With SevenNet-0+D3(BJ) (machine-learned potential), we obtain for AuBiF₂H₂ (R3m, No. 160) a lowest zone-centre optic mode frequency (negative when imaginary) of 16.45 1/cm. With MACE-MPA-0 (machine-learned potential), we obtain for barium titanium niobium oxide (Ba₂TiNbO₆) (P4/mmm, No. 123) a lowest zone-centre optic mode frequency (negative when imaginary) of -98.88 1/cm. Calculations on ordered Sc₀.₅In₀.₅N (R3̄m, No. 166) with GGA-PBE yield a lowest zone-centre optic mode frequency (negative when imaginary) of 125.7 1/cm. With PBEsol+D3(BJ), we obtain for zincblende indium(III) phosphide (+1% biaxial (001) strain at constant perpendicular cell length) a lowest zone-centre optic mode frequency (negative when imaginary) of 302.3 1/cm. Calculations on 1T-niobium diselenide (P3̄m1, No. 164) ((0001)-plane biaxial strain: -0.5%) with r²SCAN+rVV10 yield a lowest zone-centre optic mode frequency (negative when imaginary) of 152.0 1/cm. Calculations on ClNZn₂ (P4̄m2, No. 115) with MACE-MPA-0 (machine-learned potential) yield a lowest zone-centre optic mode frequency (negative when imaginary) of -102.3 1/cm. With vdW-DF-cx, we obtain for CdZnSe2 (R3m) a lowest zone-centre optic mode frequency (negative when imaginary) of 43.52 1/cm. Calculations on titanium nickel silicide (Ti₇NiSi₈) (Cm, No. 8) with SevenNet-l3i5 (machine-learned potential) yield a lowest zone-centre optic mode frequency (negative when imaginary) of 60.56 1/cm. With MACE-MPA-0 (machine-learned potential), we obtain for BGaPSb (R3m, No. 160) a lowest zone-centre optic mode frequency (negative when imaginary) of 48.01 1/cm. Calculations on a two-dimensional structure of MoSe₂ (molybdenum diselenide) (uniaxially strained in-plane by +2.4%, normal to a shortest lattice vector, remaining dimensions unchanged) with GGA-PBEsol yield a lowest zone-centre optic mode frequency (negative when imaginary) of 165.5 1/cm. Calculations on δ-WN (P-6m2) (-1.5% biaxial strain in the (11-20) plane, other dimensions held) with CHGNet 0.3.0 (machine-learned potential) yield a lowest zone-centre optic mode frequency (negative when imaginary) of 60.50 1/cm. With PET-OMat-S (machine-learned potential), we obtain for ZrSi7C5Ge3 (Pm) a lowest zone-centre optic mode frequency (negative when imaginary) of 84.15 1/cm. With DFT-LDA, we obtain for TiS₂ (titanium(IV) sulfide) (P6₃/mmc, No. 194) (-1.5% strain along [0001], no Poisson relaxation) a lowest zone-centre optic mode frequency (negative when imaginary) of 23.67 1/cm. With GGA-PBE, we obtain for SrLi4CTe (R3m) a lowest zone-centre optic mode frequency (negative when imaginary) of 54.66 1/cm. With EAM (force field), we obtain for intermetallic AgAl₇ (R3̄m, No. 166) a lowest zone-centre optic mode frequency (negative when imaginary) of 40.44 1/cm. With WC, we obtain for intermetallic AgAu₃ (Pm3̄m, No. 221) (constrained to the CuAu₃ lattice) a lowest zone-centre optic mode frequency (negative when imaginary) of 117.3 1/cm. With DFT-LDA, we obtain for intermetallic CoAl₂ (P3̄m1, No. 164) a lowest zone-centre optic mode frequency (negative when imaginary) of 179.0 1/cm. With EAM (force field), we obtain for purple plague (AuAl2) (Fm-3m) (+1.5% uniaxial strain along [001], other dimensions held) a lowest zone-centre optic mode frequency (negative when imaginary) of 159.5 1/cm. With PET-OMat-S (machine-learned potential), we obtain for ordered Cd₀.₆Hg₀.₄S₀.₄Te₀.₆ (Cm, No. 8) a lowest zone-centre optic mode frequency (negative when imaginary) of 21.21 1/cm. Calculations on cadmium mercury fluoride (Cd₂HgF₆) (P3̄m1, No. 164) with SevenNet-l3i5 (machine-learned potential) yield a lowest zone-centre optic mode frequency (negative when imaginary) of 56.12 1/cm. Calculations on WC-type tantalum mononitride ((0001)-plane biaxial strain: -1.2%) with GGA-PBEsol yield a lowest zone-centre optic mode frequency (negative when imaginary) of 545.9 1/cm. Calculations on intermetallic CuInSn₂ (P6̄m2, No. 187) with MACE-MPA-0 (machine-learned potential) yield a lowest zone-centre optic mode frequency (negative when imaginary) of 41.65 1/cm. With PET-MAD-S 1.6 (machine-learned potential), we obtain for magnesium beryllium selenide (MgBeSe₂) (R3̄m, No. 166) a lowest zone-centre optic mode frequency (negative when imaginary) of 41.70 1/cm. With PET-OMAD-S (machine-learned potential), we obtain for Al₂B₃N₄P (Cm, No. 8) a lowest zone-centre optic mode frequency (negative when imaginary) of 173.8 1/cm. Calculations on indium gallium aluminum arsenide (In₂GaAl₄As₇) (Imm2, No. 44) with PET-OMAD-S (machine-learned potential) yield a lowest zone-centre optic mode frequency (negative when imaginary) of 41.78 1/cm. Calculations on Ge₅Si (Imm2, No. 44) ((001)-plane biaxial strain: -0.75%) with GGA-PBEsol yield a lowest zone-centre optic mode frequency (negative when imaginary) of 75.11 1/cm. With PBE+D3(BJ), we obtain for wurtzite cadmium(II) sulfide (sheared by +2.25% between the [112̄0] and [0001] axes) a lowest zone-centre optic mode frequency (negative when imaginary) of 36.59 1/cm. Calculations on 2H-Si₀.₅Ge₀.₅ ((0001)-plane biaxial strain: +2.4%) with vdW-DF-cx yield a lowest zone-centre optic mode frequency (negative when imaginary) of 64.29 1/cm. Calculations on CdAs2O6 (P-31m) (on the lattice of MnAs2O6) with GGA-PBE yield a lowest zone-centre optic mode frequency (negative when imaginary) of 132.7 1/cm. With GGA-PBE, we obtain for TaHfC2 (P4/mmm) a lowest zone-centre optic mode frequency (negative when imaginary) of 157.7 1/cm. With SevenNet-0 (machine-learned potential), we obtain for ordered AlAs₀.₅P₀.₅ (P3m1, No. 156) a lowest zone-centre optic mode frequency (negative when imaginary) of 100.0 1/cm. Calculations on ordered Bi₂Se₀.₇₅S₀.₂₅ (P3m1, No. 156) with PET-OMAD-S (machine-learned potential) yield a lowest zone-centre optic mode frequency (negative when imaginary) of 20.50 1/cm.